Calculated properties

| crystal | symmetry | theory | remark | total magnetic moment per atom [μB/atom] |
|---|---|---|---|---|
| MnAl3O6 | P1 | r2SCAN+U | the magnetic order is undecided | 0.4 |